Simulation summary

| crystal | case | method | remark | filled Kohn-Sham defect level relative to the conduction band minimum (charge -1) [eV] |
|---|---|---|---|---|
| O-site H (H_O) in a low-density amorphous InGaZnO4 model (5.24 g/cm³) | mean over sites | r2SCAN meta-GGA | a learned potential made the glass; not checked against measurements; leaves out levels buried in the valence band, so may be too shallow; some of its traps are shallow in r2SCAN, and may ionise in a larger cell | -0.39 |